Calculated properties

a bilayer of GaSe-type GaInSe2 (Se-Ga-In-Se from the bottom) on GaSe-type GaInSe2 (Se-In-Ga-Se from the bottom) sliding from AbbA BccB to AbbA CaaC stacking (stacking listed bottom to top, anions in uppercase) was studied in r2SCAN+rVV10 (remark: not checked against measurements), where its area-normalized sliding barrier equals 1.327 meV Å⁻², its monolayer (1L) 2D stiffness C11 equals 68.9 N/m and its monolayer (1L) 2D stiffness C12 equals 18.4 N/m.